Simulation summary

[r2SCAN+rVV10] Sc4C3 (Cmmm) (remark: the magnetic order is undecided): magnetic moment per atom = 0.11 μB per atom
[hybrid DFT (HSE06)] FeMoO4 (P-43m): maximum on-site magnetic moment = 3.36 μB, μ0M = 0.00 T, energy advantage of parallel spin alignment over the best alternative arrangement = -9 meV per magnetic atom
[r2SCAN+rVV10] GdMgZn2N16H32Cl8 (C2/m): V/N = 9.8 Å³ per atom
[DFT (r2SCAN)] RhTe2 (Pa-3), (100) surface, slab: large: r2SCAN-calculated oxygen adsorption energy ΔE_O = 1.93 eV, adsorption energy of OOH calculated with the r²SCAN functional = 3.78 eV, r²SCAN adsorption energy difference ΔE_O − ΔE_OOH = -1.85 eV
[r2SCAN+D4] Cd2SF2 (Cc): V/N = 17.9 Å³ per atom
[DFT (r2SCAN)] Zr3FeN (Cmcm): maximum on-site magnetic moment = 2.10 μB, μ0M = 0.00 T, modulus of the electron spin polarization P(EF) = 0.00 %, energy advantage of parallel spin alignment over the best alternative arrangement = -73 meV per magnetic atom
[r2SCAN+U] LiMnP3O9 (P2_12_12_1): crystal density = 3.09 g/cm^3, decomposition energy (negative if stable) = -9 meV atom⁻¹
[DFT (r2SCAN)] Sr4La5In5Ta2O24(-131) surface (P-1): IP = 5.70 eV
[DFT (r2SCAN)] Ti4Co7Ge4 (P-43m): magnetic moment per atom = 0.37 μB per atom
[DFT (r2SCAN)] RbPd2 (Cmcm): magnetic moment per atom = 0.00 μB per atom
[DFT (r2SCAN)] Cu2SnS3 (dicopper tin trisulfide) (Cc), (010) facet: surface energy = 0.44 J/m2
[DFT (r2SCAN)] KSmP2S6 (P21): heat of formation = -1.15 eV atom⁻¹
[DFT (r2SCAN)] Li3NbO4 (trilithium niobate) (P2/c): magnetic moment per atom = 0.00 μB per atom
[r2SCAN+rVV10] CdSn2As2 (R-3m), (01-15) surface: surface energy = 0.57 J/m2
[DFT (r2SCAN)] Al2(AsO4)(PO4) (P3_221): G-modulus = 30 GPa, Young's modulus = 70 GPa
[DFT (r2SCAN)] Mo3Al6Si4 (P6_3/mmc): G-modulus = 70 GPa, Young's modulus = 180 GPa
[r2SCAN+rVV10] RbLi2Bi2SbSe3S3 (C2/m): magnetic moment per atom = 0.00 μB per atom
[r2SCANh] Ga16BiAs15 (P-4m2): heat of formation = -0.44 eV atom⁻¹
[DFT (r2SCAN)] TlLa16Ir15O48(011) surface (P-1) (remark: may be polar): surface energy = 1.27 J/m2
[HSEsol] Au8In7SnSe16 (P-4): calculated VBM–CBM gap = 1.41 eV
[DFT (r2SCAN)] Hf16N (P-3m1), spin polarization neglected: V/N = 21.2 Å³ per atom
[r2SCAN+U] Sn4W4O17 (P1) (remark: the crystal is unstable): O2 release energy = 2.65 eV per molecule
[r2SCAN+rVV10] CaAs2O6(2-1-12) surface (P-31m): surface energy = 1.15 J/m2
[DFT (r2SCAN)] Zr6ON2 (Pnnm), He_i: interstitial helium binding energy = -2.26 eV, excess volume of the cell with one added He atom over the pristine cell = 3.4 Å^3, change in total cell magnetisation on addition of one helium atom = 0.00 μB
[hybrid DFT (HSE06)] La2ScAlO6 (R-3): calculated Eg (direct) = 6.05 eV, calculated band gap including spin-orbit coupling = 6.02 eV
[DFT-PBEsol] NbPd3 (P6_3/mmc): magnetic moment per atom = 0.00 μB per atom
[r2SCAN+rVV10] Ba2H3(OH) (P2_1/m), (100) facet: IP = 4.38 eV
[DFT (r2SCAN)] VW (Pm-3m): magnetic moment per atom = 0.00 μB per atom
[r2SCAN+rVV10] YInP2 (P3m1): crystal density = 4.47 g/cm^3, decomposition energy (negative if stable) = 234 meV atom⁻¹, cohesive energy Ec = 4.41 eV atom⁻¹
[DFT (r2SCAN)] ScPdB3 (Cmcm): magnetic moment per atom = 0.00 μB per atom
[DFT (r2SCAN)] Rb3Bi2V3O12 (C2/c): G-modulus = 26 GPa, Young's modulus = 65 GPa
[r2SCAN+rVV10, without spin-orbit coupling, at 300 K] Li2GeSe3 (Cmc21): electron density-of-states effective mass = 1.66 mₑ, DOS effective mass md* for holes = 1.33 mₑ